Simulation summary

| Crystal | Case | Method | Remark | Result |
|---|---|---|---|---|
| free-standing (111) slab of monoclinic (P21/c) HfO2 with 3 cation layers | in-plane lattice relaxed, with areas as cut, bare | one-shot HSE06 on r²SCAN+rVV10 orbitals and geometries | not checked against measurements | surface energy (mean of both faces) 1.23 J/m2; energy relative to the bulk monoclinic (P21/c) phase 623.6 meV per cation |
| free-standing (100) slab of tetragonal (P42/nmc) ZrO2 with 8 cation layers | indexed on a 3.6 × 3.6 × 5.2 Å cell, with 3 NH3 taken up on each face per 37 Å² cell | r²SCAN on r²SCAN+rVV10 geometries | not checked against measurements | surface energy (mean of both faces, relative to the crystal and free NH3 at 0 K) 0.34 J/m2; energy relative to the bulk monoclinic (P21/c) phase and free NH3 at 0 K 179.4 meV per cation; energy of the crystal that it was cut from relative to the bulk monoclinic (P21/c) phase 79.8 meV per cation |
| unsupported 12-cation-layer (101) slab cleaved from ferroelectric o-Hf0.5Zr0.5O2 (Pca21) | polar axis c, Hf and Zr in alternate planes, with 1 × (F⁻ added on the positive face and O replaced by F on the negative face) per 37 Å² cell | LDA on r²SCAN+rVV10 geometries | not checked against measurements | surface energy (mean of both faces, relative to the crystal and free HF and H2O at 0 K) 1.20 J/m2; energy relative to the bulk monoclinic (P21/c) phase and free HF and H2O at 0 K 273.4 meV per cation; energy of the crystal that it was cut from relative to the bulk monoclinic (P21/c) phase 43.3 meV per cation; energy change from the bare film (per pair of charges put on the faces, taking up HF and giving off H2O, negative if favorable) -4.488 eV; vacuum level at the polarization's positive face minus that at its negative face -0.31 eV |